DFT results

AM05 run on cubic TiY3O in Pm-3m finished: DOS within ~0.2 eV of E_F = 1.320 states/eV per atom, spin polarization ratio near the Fermi energy = 5.20 %, largest atomic spin magnetic moment = 0.469 μ_B